Simulation summary

According to r²SCAN with semicore states, an O atom (bonded to 2 In and 1 Ga at 1.88 to 2.27 Å) in amorphous InGaZnO4 (defect-free, quenched sample 6) (remark: such values missed their lab check; a learned potential made the glass) has a quadrupole coupling C_Q of ¹⁷O of 5.43 MHz.